compound  space group  system  functional  result
γ-InSe  -  point defect Be_{In} (site 1 of 2), 1 of 14 replaced  rVV10  substitution energy 0.53 eV
Ba-Ca-Pt-Ga compound BaCaPt₂Ga₂  P3̄m1, No. 164  (112̄0) surface, t_film = 4.4 Å  PBEsol  surface energy 0.77 J/m2
LiBaP  P-6m2  (11-20) surface, 8.7 Å film  PBEsol  surface energy 0.74 J/m2
Ti4Nb4Rh  I4/mmm  neutral Ti vacancy, 27-atom cell, from the pure elements  PET-OMat-S (machine-learned potential)  formation energy 2.51 eV
Mg-Y-Rh-Zn compound Mg₃Y₃Rh₂Zn  P31m, No. 157  point defect Ti_{Y}, 1 of 9 replaced  HSE06  density of states within about 0.4 eV of the Fermi level 0.577 states/eV per atom
Al2SSe2  Imm2  (010) surface, 11.3 Å film  HSE06  theoretical band gap 3.41 eV
Hf₃VC₂As₂  P3m1, No. 156  -  HISS  density of states within about 0.4 eV of the Fermi level 0.315 states/eV per atom
HfSbTe₄  C2/m, No. 12  -  r²SCAN+D3(BJ)  theoretical band gap 0.00 eV